Computed values

Zn<sub>2</sub>(PO<sub>4</sub>)(OH) in P-1, electrons in the conduction band; HSE06 + spin-orbit coupling; Seebeck coefficient at 900 K (doping 1e+18 per cm³) -528 μV/K; Seebeck coefficient at 900 K (doping 1e+19 per cm³) -332 μV/K; Seebeck coefficient at 900 K (doping 1e+20 per cm³) -151 μV/K
BaCl<sub>2</sub>·2H<sub>2</sub>O in P2<sub>1</sub>/c, electrons in the conduction band; r2SCAN + spin-orbit coupling; Seebeck coefficient at 900 K (doping 1e+18 per cm³) -524 μV/K; Seebeck coefficient at 900 K (doping 1e+19 per cm³) -328 μV/K; Seebeck coefficient at 900 K (doping 1e+20 per cm³) -148 μV/K
Ba<sub>4</sub>InNbO<sub>8</sub> in Cmmm, holes; HSE06 + spin-orbit coupling; Seebeck coefficient at 900 K (doping 1e+18 per cm³) 837 μV/K; Seebeck coefficient at 900 K (doping 1e+19 per cm³) 639 μV/K; Seebeck coefficient at 900 K (doping 1e+20 per cm³) 442 μV/K; Seebeck coefficient at 900 K (doping 1e+21 per cm³) 252 μV/K
CsBrO3 in R3m, electrons; HSE06 + spin-orbit coupling; Seebeck coefficient at 900 K (doping 1e+18 per cm³) -679 μV/K; Seebeck coefficient at 900 K (doping 1e+19 per cm³) -482 μV/K; Seebeck coefficient at 900 K (doping 1e+20 per cm³) -292 μV/K; Seebeck coefficient at 900 K (doping 1e+21 per cm³) -140 μV/K
LaBiS3 in P21/m, holes; r2SCAN + spin-orbit coupling (remark: The undoped crystal's own electrons and holes change the coefficient by 10 μV/K or more up to 10¹⁸ per cm³ at 900 K, and the second set's often at heavier doping and lower temperature too. Those values hang on the gap, and on giving electrons and holes the same relaxation time. r2SCAN usually makes a gap too narrow. HSE06 gives these bands a gap of 1.32 eV); Seebeck coefficient at 900 K (doping 1e+18 per cm³) 479 μV/K; Seebeck coefficient at 900 K (doping 1e+19 per cm³) 496 μV/K; Seebeck coefficient at 900 K (doping 1e+20 per cm³) 300 μV/K; Seebeck coefficient at 900 K (doping 1e+21 per cm³) 107 μV/K
Ba<sub>4</sub>VN<sub>4</sub> in P-1, electrons in the conduction band; HSE06 + spin-orbit coupling; Seebeck coefficient at 900 K (doping 1e+18 per cm³) -4 μV/K; Seebeck coefficient at 900 K (doping 1e+19 per cm³) -40 μV/K; Seebeck coefficient at 900 K (doping 1e+20 per cm³) -222 μV/K; Seebeck coefficient at 900 K (doping 1e+21 per cm³) -124 μV/K
AgInSeS in I212121, electrons; HSE06 + spin-orbit coupling; Seebeck coefficient at 900 K (doping 1e+18 per cm³) -388 μV/K; Seebeck coefficient at 900 K (doping 1e+19 per cm³) -201 μV/K; Seebeck coefficient at 900 K (doping 1e+20 per cm³) -72 μV/K
orthorhombic SnWO<sub>4</sub>, electrons in the conduction band; HSE06 + spin-orbit coupling; Seebeck coefficient at 900 K (doping 1e+18 per cm³) -721 μV/K; Seebeck coefficient at 900 K (doping 1e+19 per cm³) -523 μV/K; Seebeck coefficient at 900 K (doping 1e+20 per cm³) -325 μV/K; Seebeck coefficient at 900 K (doping 1e+21 per cm³) -133 μV/K
ZnSnF<sub>4</sub> in P-1, holes; HSE06 + spin-orbit coupling; Seebeck coefficient at 900 K (doping 1e+18 per cm³) 724 μV/K; Seebeck coefficient at 900 K (doping 1e+19 per cm³) 525 μV/K; Seebeck coefficient at 900 K (doping 1e+20 per cm³) 327 μV/K; Seebeck coefficient at 900 K (doping 1e+21 per cm³) 134 μV/K
BaO<sub>2</sub> in Cmce, electrons in the conduction band; HSE06 + spin-orbit coupling; Seebeck coefficient at 900 K (doping 1e+18 per cm³) -777 μV/K; Seebeck coefficient at 900 K (doping 1e+19 per cm³) -578 μV/K; Seebeck coefficient at 900 K (doping 1e+20 per cm³) -380 μV/K; Seebeck coefficient at 900 K (doping 1e+21 per cm³) -185 μV/K
ordered Hg<sub>0.2</sub>Cd<sub>0.8</sub>Se in R3m, electrons in the conduction band; r2SCAN + spin-orbit coupling (remark: The undoped crystal's own electrons and holes change the coefficient by 10 μV/K or more up to 10¹⁸ per cm³ at 900 K, and the second set's often at heavier doping and lower temperature too. Those values hang on the gap, and on giving electrons and holes the same relaxation time. r2SCAN usually makes a gap too narrow. HSE06 gives these bands a gap of 0.86 eV); Seebeck coefficient at 900 K (doping 1e+18 per cm³) -231 μV/K; Seebeck coefficient at 900 K (doping 1e+19 per cm³) -142 μV/K
MgGaAlSe<sub>4</sub> in I-4, electrons in the conduction band; r2SCAN + spin-orbit coupling; Seebeck coefficient at 900 K (doping 1e+18 per cm³) -608 μV/K; Seebeck coefficient at 900 K (doping 1e+19 per cm³) -415 μV/K; Seebeck coefficient at 900 K (doping 1e+20 per cm³) -248 μV/K; Seebeck coefficient at 900 K (doping 1e+21 per cm³) -126 μV/K
TeO<sub>2</sub> in P-1, electrons in the conduction band; r2SCAN + spin-orbit coupling; Seebeck coefficient at 900 K (doping 1e+18 per cm³) -728 μV/K; Seebeck coefficient at 900 K (doping 1e+19 per cm³) -530 μV/K; Seebeck coefficient at 900 K (doping 1e+20 per cm³) -334 μV/K; Seebeck coefficient at 900 K (doping 1e+21 per cm³) -150 μV/K
C<sub>6</sub>H<sub>6</sub>AgClN<sub>4</sub>O<sub>4</sub> in P-1, holes; HSE06 + spin-orbit coupling; Seebeck coefficient at 900 K (doping 1e+18 per cm³) 781 μV/K; Seebeck coefficient at 900 K (doping 1e+19 per cm³) 582 μV/K; Seebeck coefficient at 900 K (doping 1e+20 per cm³) 384 μV/K; Seebeck coefficient at 900 K (doping 1e+21 per cm³) 182 μV/K
Ba<sub>2</sub>MgAsP in Cmc2<sub>1</sub>, holes; HSE06 + spin-orbit coupling; Seebeck coefficient at 900 K (doping 1e+18 per cm³) 686 μV/K; Seebeck coefficient at 900 K (doping 1e+19 per cm³) 488 μV/K; Seebeck coefficient at 900 K (doping 1e+20 per cm³) 297 μV/K; Seebeck coefficient at 900 K (doping 1e+21 per cm³) 130 μV/K
Bi<sub>2</sub>Cu<sub>2</sub>O<sub>2</sub>TeS in P4mm, electrons in the conduction band; HSE06 + spin-orbit coupling; Seebeck coefficient at 900 K (doping 1e+18 per cm³) 12 μV/K; Seebeck coefficient at 900 K (doping 1e+19 per cm³) -38 μV/K; Seebeck coefficient at 900 K (doping 1e+20 per cm³) -156 μV/K; Seebeck coefficient at 900 K (doping 1e+21 per cm³) -88 μV/K